Simulation summary

| formula | space group | theory | G_VRH [GPa] | E_Hill [GPa] | elastic constant C11 [GPa] | elastic constant C12 [GPa] | elastic constant C13 [GPa] | elastic constant C33 [GPa] |
|---|---|---|---|---|---|---|---|---|
| Ga₄P₂AsSb | P4̄2m | SevenNet-0 (machine-learned potential) | 25.58 | 67.32 | 86.43 | 46.62 | 47.21 | 93.06 |